First-principles data

PBEsol predicts that Pt₂SnSi [Pmn2₁] (compare: mixture) has a V_PBEsol of 17.00 Å^3/atom and a PBEsol formation energy of -0.618 eV per atom.